Task: estimate the r2SCAN+D4 result for V2WO8 (P-3m1).
Answer: modulus of elasticity in shear 24 GPa and E-modulus 60 GPa

Task: estimate the HSE06+D3 result for Mg2TiSnAs4 (I-42m).
Answer: calculated minimum vertical gap between the valence and conduction bands 1.29 eV, density ρ 4.23 g/cm^3 and energy relative to the most stable decomposition products 283 meV per atom

Q: What does r2SCAN+U give for Ba2ScMoO6 (No. 139)?
A: The density ρ is 6.16 g/cm^3 and the energy relative to the most stable decomposition products is -5 meV per atom.

Q: What does DFT-r2SCAN give for Hg3In2O6 (No. 193)?
A: The volume per atom is 17 Å³/atom.

Q: What does r2SCAN+rVV10 give for Sc5BiSb4 (P63/mmc)?
A: The density ρ is 5.88 g/cm^3, the energy relative to the most stable decomposition products is 7 meV per atom, the cohesive energy per atom is 4.55 eV/atom and the N(EF) is 0.18 per eV per atom.

Task: estimate the r2SCAN+rVV10 result for Ba3MgCdAs2Se2 (No. 160).
Answer: bulk modulus K 46 GPa

Q: What does DFT-HSE06 give for LiMgCd2InS5 (Pm)?
A: The calculated VBM–CBM gap is 2.4 eV.

Task: estimate the DFT-r2SCAN result for LiV7O16 (No. 11) (remark: the magnetic order is undecided).
Answer: maximum local magnetic moment 0.72 Bohr magnetons, magnetic polarization J 0.17 T, absolute value of the spin polarization at EF 100 % and energy of the lowest non-ferromagnetic order relative to the ferromagnetic state 3 meV per magnetic atom